Simulation summary

1T-TiSe2 (P-3m1), neutral Se vacancy, under -3.6% of biaxial strain in the (0001) plane, 27-atom cell, Ti-rich / MACE-MPA-0 (machine-learned potential) (remark: doubtful: it includes the strain energy of another functional's geometry) / formation energy E_f -0.02 eV
rhombohedral germanium(II) telluride(11-20) slab, 12.5 Å thick film / HSE06@PBE / theoretical bandgap 0.97 eV; vs expt.: bulk GeTe (R3m): optical gap = 0.8 eV (crystalline, approximate absorption edge, probably Burstein-shifted above the true gap)
In4Al3GaP6As2 (Pm) / MACE-MPA-0+D3(BJ) (machine-learned potential) / bulk modulus B_0 78 GPa
carborundum(10-10) slab (P63/mmc), 9.9 Å thick film / PBEsol / mean density of states in a window of roughly ±0.2 eV centred on E_F 0.436 states/eV per atom